Computed values

At the PBEsol level, the band of the antisymmetric deformation of CH3 bonded to Si (16 modes per cell) on α-cristobalite SiO2(101) with 4.9 Si-CH3 per nm² (1.6 nm² surface cell) (remark: not checked against measurements) shows an absolute IR intensity A per cell (E-field perpendicular to the surface) of 4.1 km/mol.
At the PBEsol level, the band of the wag of H bonded to two Si (one mode per cell) at the reacting site after the step Si2H5* → SiH* + SiH4(g) (at two bonded surface atoms (Si-Si2H5 and Si-H)) on otherwise hydrogen-covered silicon (110) face (1.3 nm² surface cell) (remark: not checked against measurements; the product may have lower forms) shows an absolute IR intensity A per cell (E-field perpendicular to the surface) of 0.3 km/mol.